compound, space group, case, method, formation energy [eV]
TiTaNbIr, F-43m, "neutral Nb_Ta defect, relative to the pure elements, supercell of 32 atoms", r2SCAN+SOC, 0.12
Sc4RuInGa2, R-3m, "neutral In_Sc defect (8-fold site), relative to the pure elements, supercell of 32 atoms", PET-MAD-S 1.6 (machine-learned potential), 1.15